We ran RPBE on ScGaN2 (R-3m) and found that its computed direct gap Eg,dir is 2.674 eV. We ran mBJ on GeSi4C5 (I-4) (uniaxially strained by -1% along [110]) and found that its computed direct gap Eg,dir is 2.864 eV. We ran HSE06@PBE on MgSO4 (Cmcm) ((001) biaxial strain, ε = -1.5%) and found that its computed direct gap Eg,dir is 8.084 eV. When K2NaAlF6 (Fm-3m) ((111) biaxial strain, ε = +1.5%) is calculated with PBEsol, the computed direct gap Eg,dir is 6.577 eV.